{"formula": "YScTa2Ga4As4", "sg": "C222, no. 21", "xc": "r²SCAN+rVV10", "remark": "doubtful: it includes the strain energy of another functional's geometry", "mixing enthalpy with respect to F222 ScTaGa2As2 and F222 YTaGa2As2 [meV per atom]": 1.815}